Computed values

r2SCAN meta-GGA run on monoclinic zirconia, zirconium-site copper, N↑ − N↓ equivalent to 1 μB at q = -2 and 0 μB at q = -3 (remark: such barriers missed their lab check, and real ones can be far lower) finished: classical capture barrier from the configuration-coordinate curves (electron capture at charge -2) = 0.00 eV, Marcus capture barrier (electron capture at charge -2) = 0.00 eV
HSE06 hybrid DFT run on diamond cubic Si in Fd-3m, As on Si's site next to interstitial Si, net spin 0 μB at charge +1 and 1 μB at charge 0 (remark: it has rearranged away from the named sites; one vibration describes it poorly; such barriers missed their lab check, and real ones can be far lower) finished: classical capture barrier from the configuration-coordinate curves (hole capture at charge 0) = 0.05 eV, Marcus capture barrier (hole capture at charge 0) = 0.01 eV